* amorphous In-Ga-Zn oxide (In:Ga:Zn = 4:1:1), In atom (bonded to 5 O; 2.59 Å from the defect) at interstitial H (charge +1; as a hydroxyl; nearest metals In at 2.6 Å, In at 2.6 Å, In at 2.7 Å, In at 3.2 Å and In at 3.5 Å): LAK on r2SCAN geometries (remark: such values missed their lab check, which had only other elements; a learned potential made the glass; the structure isn't a minimum in HSE06) indium-115 quadrupolar coupling C_Q 259 MHz
* aqueous oxidation of the Si-Si bond of Si(SiH3)(NH2)(OH)-SiH3 (a cluster model of silicon with nitrogen) by HO2⁻, explicit solvation by 3 extra waters, 1 molar etchant, oxidation in more than one elementary step: DLPNO-CCSD(T)/CBS//B3LYP-D4 plus ωB97M-V/SMD solvation (remark: this method missed its lab check) effective activation Gibbs energy at 25 °C (maximum rise above the lowest preceding minimum, reactants included) 30.4 kJ/mol, log10 of the Eyring rate constant per bond (s⁻¹) at 25 °C and 1 M etchant 7.5
* corundum (Al2O3), point defect Ar(i), using elemental reference phases for the atomic chemical potentials: r2SCAN with HSE06 band edges (remark: a lower state may be missing; not checked against measurements) midgap formation energy 12.70 eV, thermodynamically stable charge state at EF = E_VBM + Eg/2 0.00 e
* cleavage of the Ge–O bond by HF in water for the Ge(OH)3-OGe(OH)3 cluster model of GeO2, 3 added explicit waters, c(etchant) = 1 mol/L, along the associative path: ωB97M-V/C-PCM//B3LYP-D4 (remark: this method missed its lab check; the change with temperature is unreliable) log10 of the Eyring rate constant per bond (s⁻¹) at 80 °C and 1 M etchant 6.0
* surface dissociation step CH3CH2CH2C* + * → CH3CH2CHC* + H* on N/Ti-terminated TiN(100): RPBE//rev-vdW-DF2 barrier height from the adsorbed reactant to the transition state 1.02 eV
* Gd-doped wurtzite Ga0.75Sc0.25N with Gd on 2.08% of cation sites, zero external stress, single Ga35Sc12GdN48 SQS cell, concerted ferroelectric switching via layered hexagonal geometry: DFT-LDA (remark: not checked against measurements) transition-state energy for polarization switching, relative to the initial polar state 243.9 meV per formula unit, energy of the switched state referenced to the as-built state, dopants staying on the same sites 4.9 meV per formula unit
* CH3CH2CH2 on Co/Si-terminated CoSi(100): rev-vdW-DF2 net QTAIM charge on the adsorbate -0.58 e, adsorption-induced work function shift Δφ for a surface area of 1.17 nm² per adsorbate -0.53 eV, highest unscaled harmonic adsorbate frequency ω_max 3022 cm⁻¹
* Al3Sc, type A step (close-packed edge, {100}-type riser) between (111) terraces, L12 structure, unreconstructed, one layer high, from the vicinal (223) surface with terraces 11.6 Å wide, second lowest-energy edge termination in PBEsol at midway chemical potentials, whose least coordinated atom is Al with 7 neighbours, with 0.33 fewer Sc atoms per period than the crystal and its terraces would have: RPBE on rescaled PBEsol geometries (remark: such dipoles came out smaller than the few measured ones) step dipole per period along the edge (positive values lower the work function) 0.281 D